Calculated properties

Task: estimate the GGA-PBEsol result for Be migration along the Σ5 (210)[001] symmetric tilt grain boundary in fcc Rh (remark: the same calculation in r2SCAN missed its lab check).
Answer: sum of migration energy along [001] and any defect formation energy 1.84 eV, sum of migration energy along [1-20] and any defect formation energy 2.56 eV, activation energy in the easiest direction minus the bulk value -1.52 eV and Qgb − Qv + E_seg (minimum over directions, E_seg < 0 for segregation) -2.79 eV

Task: estimate the r²SCAN result for P migration along a Σ3 [1-10](111) symmetric tilt boundary of bcc-Mo (remark: this method missed its lab check).
Answer: sum of migration energy along [1-10] and any defect formation energy 2.25 eV, sum of migration energy along [11-2] and any defect formation energy 2.25 eV, activation energy in the easiest direction minus the bulk value -1.79 eV and Qgb − Qv + E_seg (minimum over directions, E_seg < 0 for segregation) -3.61 eV

Q: What does GGA-PBEsol give for Pt diffusion along the coincidence interface between Rh (111) and the O-terminated (0001) face of α-quartz SiO2 (matched at 13:4 surface cells, rotated by 13.9°, SiO2 strained by -1.5% and -1.5%) (remark: the same calculation in r2SCAN missed its lab check; an idealized interface)?
A: The sum of migration energy along [-101] and any defect formation energy is 2.66 eV, the sum of migration energy along [1-21] and any defect formation energy is 2.66 eV, the activation energy in the easiest direction minus the bulk value is -1.32 eV and the Qgb − Qv + E_seg (minimum over directions, E_seg < 0 for segregation) is -1.45 eV.

Q: What does RPBE give for In diffusion in Cu (bulk) (remark: the same calculation in r2SCAN missed its lab check)?
A: The activation energy of diffusion, Ea, with any defect formation energy included is 1.46 eV.

Q: What does r²SCAN give for Zn diffusion along the (20-21)[1-210] symmetric tilt grain boundary in hcp Ru (remark: this method missed its lab check)?
A: The sum of migration energy along [1-210] and any defect formation energy is 3.11 eV, the sum of migration energy along [10-1-4] and any defect formation energy is 4.52 eV, the activation energy in the easiest direction minus the bulk value is -1.61 eV and the Qgb − Qv + E_seg (minimum over directions, E_seg < 0 for segregation) is -2.36 eV.

Task: estimate the GGA-PBEsol result for Ag migration along the fcc Ir Σ11 (113)[1-10] symmetric tilt GB (remark: the same calculation in r2SCAN missed its lab check).
Answer: sum of migration energy along [1-10] and any defect formation energy 3.02 eV, sum of migration energy along [33-2] and any defect formation energy 4.09 eV, activation energy in the easiest direction minus the bulk value -1.39 eV and Qgb − Qv + E_seg (minimum over directions, E_seg < 0 for segregation) -1.82 eV

Q: What does GGA-PBEsol give for F diffusion along the coincidence interface of Rh(111) with bcc Ta(110) (matched at 6:5 surface cells, rotated by 19.5°, Ta strained by -0.4% and -2.4%) (remark: the same calculation in r2SCAN missed its lab check; an idealized interface; the defect probably lies lower away from the interface)?
A: The sum of migration energy along [-101] and any defect formation energy is 0.51 eV.